First-principles data

compound	symmetry	case	functional	remark	result
aqueous [SiO(C3H4O3)(OH)2]²⁻ ion	-	tetrahedral, singlet, ligand bound by 1 alcohol O; ligand, in any protonation state: L-lactate	B3LYP-D4/C-PCM with 12 explicit outer waters	-	mean bond length from Si to the ligand's alcohol O 1.657 Å; ⟨r(Si–O_oxo)⟩ 1.582 Å; d_avg(Si–OH) 1.660 Å; number of hydrogen bonds donated to outer-sphere water molecules 1; number of HOH···solute hydrogen bonds from the outer waters 10
the reaction cyclo[C(CH(CH3)2)CH2CH2CH(CH3)CHCH]* → cyclo[C(CH(CH3)2)CH2CH2C(CH3)CHCH]* + H* on Ru(10-15)	-	-	RPBE//rev-vdW-DF2	-	reaction barrier measured from the adsorbed reactant 0.32 eV
O_i in a TaN(001)/a-Al2O3/TaN(001) stack with 4.8 extra O atoms/nm²	-	3.3 Å inside the electrode from interface 1, 8.0×10¹³ per cm²	PBEsol	one site in one model; not checked against measurements	formation energy with EF at the electrode Fermi level, relative to O2 molecules -0.24 eV
regular Al-O bond near the interface of Al2O3 on As-terminated In0.5Ga0.5As(001)	-	1.0 Å into the amorphous Al2O3 from interface 1, the upper As-terminated (001) face of In0.5Ga0.5As against Al2O3, total charge 0, reaction: Al-O + HF → Al-F + H-O	r2SCAN+rVV10 + transition-state theory with a kT/h prefactor	one path at one site in one model; the bonds that change differ from those named; not checked against measurements	log10(kf/s⁻¹) with zero-point energy correction at 125 °C 0.0; log10(kf/s⁻¹) with zero-point energy correction at 400 °C 5.5; log10(k_reverse [s⁻¹]) at 125 °C, incl. ZPE 3.8; log10(k_reverse [s⁻¹]) at 400 °C, incl. ZPE 7.7
rutile (TiO2)	-	vanadium-on-Ti substitution, with the pure elements as reservoirs	rev-vdW-DF2 with HSE06 band edges	not checked against measurements	formation energy with the Fermi level at midgap 1.75 eV; most stable charge state with the Fermi level at midgap 1 e
adsorbed CF4 on Rh(111)	-	-	optB88-vdW//rev-vdW-DF2	the same calculation in rev-vdW-DF2 missed its lab check	binding energy to the surface (negative if bound) -0.23 eV; formation energy referenced to gas-phase HF, CH4 and H2 2.23 eV
the aqueous conversion of [Ga(C4H3O6)(H2O)3] (octahedral, singlet, ligand bound by 1 alcohol O and 2 carboxyl O, protonated at alcohol O) to [Ga(C4H4O6)(OH)(H2O)3] (octahedral, singlet, ligand bound by 1 alcohol O and 1 carboxyl O, protonated at alcohol O and carboxyl O)	-	balanced by liquid water; ligand, in any protonation state: L-tartrate	ωB97M-V/SMD//B3LYP-D4 with 12 explicit outer waters and a learned potential's vibrations	not checked against measurements; unsure by about 10 kJ/mol	standard Gibbs free energy change at 25 °C 0.0 kJ mol⁻¹
diamond cubic Si	-	interstitial Mn paired with substitutional B, charge 0, spin 2, about Cs symmetry, nucleus: B with 4 Si at 2.08 to 2.15 Å and 1 Mn at 2.25 Å, part of the defect, 2.25 Å from the atom with the most spin	r2SCAN on HSE06 geometries	-	¹¹B quadrupolar coupling constant CQ -0.55 MHz; atomic spin population (Voronoi partitioning) 0.064 electrons
pair of neutral Al and Y atoms in vacuum	-	lowest electronic state found, head-on collision, by centre-of-mass energy	scalar-relativistic LDA	not checked against measurements	turning-point distance for a collision energy of 1 eV 1.999 Å; turning-point distance for a collision energy of 3 eV 1.837 Å; turning-point distance for a collision energy of 10 eV 1.573 Å; turning-point distance for a collision energy of 30 eV 1.311 Å; turning-point distance for a collision energy of 100 eV 1.012 Å; turning-point distance for a collision energy of 300 eV 0.732 Å
slab model of the orthorhombic Pca21 HfO2 (110) surface (free-standing, 8 cation layers)	-	polar axis c, in-plane lattice relaxed, with areas as cut, bare	r2SCAN+rVV10	not checked against measurements	effective coordination number in cation layer 1 from the surface, averaged over both faces 5.3; effective coordination number in cation layer 2 from the surface, averaged over both faces 6.6; effective coordination number in cation layer 3 from the surface, averaged over both faces 6.8; effective coordination number in cation layer 4 from the surface, averaged over both faces 6.8
pseudomorphic Mg film on Ta(100)	-	-	r2SCAN+rVV10	-	epitaxial strain relative to fcc (100) at the same volume per atom (positive = tensile) 4.0 %
β-Si3N4(0001) with NH2 and NH coverages of 6.0 and 6.0 nm⁻²	-	band of the wag of NH2 bonded to Hf and Si (the 3rd highest in wavenumber of 3 such; one mode per cell) at the reacting site before the step N-HfCl3* + NH3 → N-HfCl2(NH2)* + HCl (earlier: HfCl4 binds at N-H and loses Cl as HCl), 1.5 nm² cell	PBEsol	not checked against measurements; less sure, as it couples to atoms that were held; rough, from few k-points	infrared intensity per cell, sum of the two in-plane polarizations 150 km/mol
pristine W(110)	-	full inhibitor layer of hexanethiol (bound by HexSH → C6H13S* + ½ H2), 1.48 nm² cell, 6.1 molecules per nm²	optB88-vdW//r2SCAN+rVV10	r2SCAN+rVV10 missed its lab check on layers' densities and losses	layer-averaged reaction energy per molecule -2.66 eV; ΔEr of re-attaching the weakest-held molecule -2.75 eV
C	Fd-3m	interstitial Cl	r2SCAN with HSE06 band edges	a lower state may be missing	maximum stable charge state, q_max 1 e; minimum stable charge q_min -1 e
reaction Al(CH3CH(CH2)CH3)2* → Al(CH3CH(CH2)CH3)* + CH3CH(CH2)CH3* on Al-terminated γ-TiAl(110)	-	-	RPBE//rev-vdW-DF2	this method puts whole depositions too far uphill	ΔE of reaction with adsorbates at infinite separation -0.38 eV
polar orthorhombic (Pca21) HfO2 with Nd on 12.5% of the cation sites and compensating vacancies on 3.12% of the O sites	-	stress-free, one quasi-random Hf28Nd4O62 cell, single domain, axis 1 the long one and 3 along the polarization as counted from fluorite	r2SCAN+rVV10	not checked against measurements; the polar phase is strongly distorted	C44 78 GPa; C55 66 GPa; C66 87 GPa